DFT results

- reaction Mo(PhEt)2* → Mo(PhEt)* + PhEt* on Mo(110) precovered with 1.1 PhEt per nm², 1.75 nm² cell, PhEt: ethylbenzene: harmonic transition-state theory on RPBE//rev-vdW-DF2 (remark: any barrier to entering the layer is left out; only an estimate, as no saddle converged; may be too fast, as any rise to the separated fragments isn't counted) log10 of the reactive uptake coefficient at 300 °C, excluding site blocking by the layer -23.7
- reaction TiCpCl3* → Ti(cyclo[CCHCHCHCH])Cl3* + H* on Si-terminated C54-TiSi2(111) precovered with 17.6 Ti per nm², slab cell with a surface area of 1.36 nm²: harmonic transition-state theory on optB88-vdW//rev-vdW-DF2 (remark: the same calculation in rev-vdW-DF2 missed its lab check on clean surfaces' barriers; only an estimate, as no saddle converged; may be too fast, as any rise to the separated fragments isn't counted; further bonds break past the saddle) log10 of the reaction probability per gas-surface collision at 300 °C 0.0
- reaction Ru(cymene)(tmm)* → Ru(cyclo[C(C(CH3)2)CHCHC(CH3)CHCH])(tmm)* + H* on Ru(0001) precovered with 7.5 O per nm², 1.59 nm² cell, cymene: p-cymene, tmm: trimethylenemethane: harmonic transition-state theory on RPBE//rev-vdW-DF2 (remark: the barrier may be too high, as the path starts above the reactants' lowest state; any barrier to entering the layer is left out; may be too fast, as any rise to the separated fragments isn't counted) log10 of the reactive uptake coefficient at 300 °C, excluding site blocking by the layer -29.4
- CH3OH(ads) → CH2OH(ads) + H(ads) on Rh(211) at a CO precoverage of 9.4 nm⁻², slab cell with a surface area of 1.07 nm²: harmonic transition-state theory on optB88-vdW//rev-vdW-DF2 (remark: the same calculation in rev-vdW-DF2 missed its lab check on clean surfaces' barriers; the barrier may be far too high, as the path may not begin at the reactant's lowest pose; any barrier to entering the layer is left out) log10 of the reactive uptake coefficient at 300 °C, excluding site blocking by the layer -5.8
- AlI3* → AlI2* + I* on Al/Ni-terminated NiAl(110) with 3.7 Cp/nm² preadsorbed, slab cell with a surface area of 1.64 nm²: harmonic transition-state theory on rev-vdW-DF2 (remark: this method missed its lab check on clean surfaces' barriers; the barrier may be too high, as the path starts above the reactants' lowest state; the saddle has no imaginary mode on a rigid slab; any barrier to entering the layer is left out; may be too fast, as any rise to the separated fragments isn't counted) log10 of the reactive uptake coefficient at 300 °C, excluding site blocking by the layer -6.6
- reaction Co(EtCp)2* → Co(cyclo[C(CHCH3)CHCHCHCH])(EtCp)* + H* on Si-terminated CoSi2(111) precovered with 2.7 N(CH3)2 per nm², slab cell with a surface area of 1.49 nm²: harmonic transition-state theory on RPBE//rev-vdW-DF2 (remark: may be too fast, as any rise to the separated fragments isn't counted) log10 of the reactive uptake coefficient at 300 °C, excluding site blocking by the layer -21.0
- RhF6(ads) → RhF5(ads) + F(ads) on Si-terminated RhSi(011), MnP structure with axes b < a < c, at an Rh precoverage of 20.2 nm⁻², slab cell with a surface area of 1.58 nm²: harmonic transition-state theory on optB88-vdW//rev-vdW-DF2 (remark: the same calculation in rev-vdW-DF2 missed its lab check on clean surfaces' barriers; may be too fast, as any rise to the separated fragments isn't counted) log10 of the reaction probability per gas-surface collision at 300 °C 0.0
- dissociation of Si3H8* into SiH3SiH2* and SiH3* on the Si-terminated NiSi2(111) slab precovered by CH2CHCH2 at 5.2 per nm², slab cell with a surface area of 1.15 nm²: harmonic transition-state theory on r2SCAN+rVV10//rev-vdW-DF2 (remark: the same calculation in rev-vdW-DF2 missed its lab check on clean surfaces' barriers; the layer has a lower arrangement that the search missed; the surface itself rearranges; the search may have missed a lower arrangement of the layer; no saddle, and the path may rise further) log10 of the reactive uptake coefficient at 300 °C, excluding site blocking by the layer -22.8